DFT results

The (111) face of InCu<sub>4</sub>Sc (F-43m) was studied in PET-MAD, on structures that it relaxed and DFT didn't (remark: on the Cu side of (111), next to Cu), where its machine-learned force field (MLFF) energy of side-by-side CH<sub>4</sub> dissociation products at MLFF-optimized geometries equals -0.31 eV.